Calculated properties

compound, space group, theory, theoretical bandgap energy [eV], measured
Tl4TiO4, C2, r2SCAN+rVV10, 1.9, -
Cs2NaYBr6, I4/m, HSE06 hybrid DFT, 5.5, -
Mn3(PO4)2, P21/c, HSE06 hybrid DFT, 4.7, -
Mo5Ge3, I4/mcm, r2SCAN meta-GGA, 0.0, "band gap = 0 eV (metallic, no gap)"